We ran r²SCAN on r²SCAN+rVV10 geometries on a free-standing (011) film of 12 cation layers cut from polar orthorhombic (Pca21) ZrO2 (polar axis c, with 1 × (F⁻ added on the positive face and O replaced by F on the negative face) per 38 Å² cell) (remark: not checked against measurements; the bare film is only metastable) and found that its energy change from the bare film (per pair of charges put on the faces, taking up HF and giving off H2O, negative if favorable) is -4.744 eV.

We ran PBEsol on r²SCAN+rVV10 geometries on an unsupported 6-cation-layer HfO₂ (010) slab cleaved from the antipolar Pbca phase (reference cell for hkl: 10.0 × 5.2 × 5.0 Å, O → NH substitutions per face: 2 per 50 Å²) (remark: not checked against measurements; the bare film is only metastable) and found that its energy change from the bare film (per O replaced by NH, taking up NH3 and giving off H2O, negative if favorable) is 0.762 eV.

When a free-standing (100) film of 6 cation layers cut from antipolar orthorhombic (Pbca) Hf0.5Zr0.5O2 (indexed on a 10.0 × 5.2 × 5.1 Å cell, Hf and Zr in alternate planes, with 2 × (O replaced by 2 F) on each face per 27 Å² cell) is calculated with one-shot HSE06 on r²SCAN+rVV10 orbitals and geometries (remark: not checked against measurements; the bare film is only metastable), the energy change from the bare film (per O replaced by 2 F, taking up HF and giving off H2O, negative if favorable) is -2.354 eV and the change in ionisation energy from the bare film (from the bulk band edge, mean of both faces) is 0.13 eV.